Calculations on Hf2Te (space group #12) (T/K = 300) with DFT-r2SCAN yield a wavenumber below which vibrational modes carry 50% of the heat current of 36 cm-1 and a wavenumber below which vibrational modes carry 90% of the heat current of 101 cm-1.